Simulation summary

With HSE06 + SOC, we obtain for GaAs/In0.125Al0.75Ga0.125P on GaAs(001) an electron barrier from the first layer into the second of -0.147 eV, a hole barrier from the first layer into the second of 0.775 eV, a calculated first layer's gap of 1.304 eV and a calculated second layer's gap of 1.933 eV.
Calculations on Si0.75Ge0.25/Si0.875Ge0.125 on Si0.75Ge0.25(001) with HSE06 + SOC yield an electron barrier from the first layer into the second of -0.103 eV, a hole barrier from the first layer into the second of 0.080 eV, a calculated first layer's gap of 1.020 eV and a calculated second layer's gap of 0.997 eV.
With HSE06 + SOC, we obtain for In0.0625Ga0.9375N/Al0.5625Ga0.4375N on ZnO(0001) an electron barrier from the first layer into the second of 0.789 eV, a calculated first layer's gap of 2.900 eV and a calculated second layer's gap of 3.953 eV.
Calculations on ZnS0.5Te0.5/MgS on GaAs(001) with HSE06 + SOC yield an electron barrier from the first layer into the second of 0.186 eV, a hole barrier from the first layer into the second of 2.194 eV, a calculated first layer's gap of 2.154 eV and a calculated second layer's gap of 4.534 eV.
With HSE06 + SOC, we obtain for the junction between SiGe (Ge content 62.5%) and Ge grown on Ge(001) an electron barrier from the first layer into the second of 0.216 eV, a hole barrier from the first layer into the second of -0.220 eV, a calculated first layer's gap of 0.719 eV and a calculated second layer's gap of 0.716 eV.
Calculations on the junction between In₀.₆₂₅Al₀.₁₈₇₅Ga₀.₁₈₇₅As and InP grown on InP(001) with HSE06 + SOC yield an electron barrier from the first layer into the second of 0.169 eV, a hole barrier from the first layer into the second of 0.359 eV, a calculated first layer's gap of 0.856 eV and a calculated second layer's gap of 1.384 eV.
With HSE06 + SOC, we obtain for the junction between InAlAs (In content 37.5%) and InAlAs (In content 56.25%) grown on InP(001) an electron barrier from the first layer into the second of -0.255 eV, a hole barrier from the first layer into the second of -0.063 eV, a calculated first layer's gap of 1.611 eV and a calculated second layer's gap of 1.293 eV.
Calculations on the junction between InGaAs (In content 18.75%) and InGaP (In content 31.25%) grown on GaAs(110) with HSE06 + SOC yield an electron barrier from the first layer into the second of 0.339 eV, a hole barrier from the first layer into the second of 0.529 eV, a calculated first layer's gap of 1.057 eV and a calculated second layer's gap of 1.924 eV.
With a dielectric-dependent hybrid + SOC, we obtain for SrSnO3/Sr0.5Pb0.5HfO3 on Sr0.5Pb0.5HfO3(001) (remark: this method failed a lab check: barrier for electrons) an electron barrier from the first layer into the second of 1.550 eV.
With a dielectric-dependent hybrid + SOC, we obtain for the junction between β-Al₀.₅In₀.₅GaO₃ and β-Ga₂O₃ grown on β-Ga₂O₃(001) an electron barrier from the first layer into the second of 0.059 eV, a calculated first layer's gap of 4.815 eV and a calculated second layer's gap of 5.041 eV.
Calculations on the junction between Cd₀.₁₈₇₅Mg₀.₈₁₂₅S₀.₈₁₂₅Se₀.₁₈₇₅ and Al₀.₆₈₇₅Ga₀.₃₁₂₅As₀.₈₇₅P₀.₁₂₅ grown on Ge(110) with HSE06 + SOC (remark: this method failed a lab check: barrier for electrons) yield an electron barrier from the first layer into the second of 0.141 eV.
Calculations on the junction between Sr₀.₅Pb₀.₅SnO₃ and SrSn₀.₅Ti₀.₅O₃ grown on Sr₀.₅Pb₀.₅SnO₃(001) with a dielectric-dependent hybrid + SOC (remark: this method failed a lab check: barrier for electrons) yield an electron barrier from the first layer into the second of 0.986 eV.
With HSE06 + SOC, we obtain for the junction between In₀.₈₁₂₅Al₀.₁₈₇₅As₀.₆₂₅P₀.₃₇₅ and InAlAs (In content 62.5%) grown on InP(001) an electron barrier from the first layer into the second of 0.081 eV, a hole barrier from the first layer into the second of -0.041 eV, a calculated first layer's gap of 1.108 eV and a calculated second layer's gap of 1.149 eV.
With HSE06 + SOC, we obtain for CdS0.0625Se0.9375/ZnTe on ZnTe(001) an electron barrier from the first layer into the second of 1.378 eV, a hole barrier from the first layer into the second of -0.802 eV, a calculated first layer's gap of 1.413 eV and a calculated second layer's gap of 1.989 eV.
With HSE06 + SOC, we obtain for the junction between In₀.₃₁₂₅Al₀.₃₇₅Ga₀.₃₁₂₅As₀.₄₃₇₅P₀.₅₆₂₅ and Al₀.₁₈₇₅Ga₀.₈₁₂₅As₀.₆₈₇₅P₀.₃₁₂₅ grown on GaAs(001) an electron barrier from the first layer into the second of 0.016 eV, a hole barrier from the first layer into the second of -0.217 eV, a calculated first layer's gap of 1.977 eV and a calculated second layer's gap of 1.776 eV.
Calculations on In0.1875Al0.625Ga0.1875As/Al0.625Ga0.375As on AlP0.625Sb0.375(001) with HSE06 + SOC yield an electron barrier from the first layer into the second of -0.011 eV, a hole barrier from the first layer into the second of -0.029 eV, a calculated first layer's gap of 1.903 eV and a calculated second layer's gap of 1.863 eV.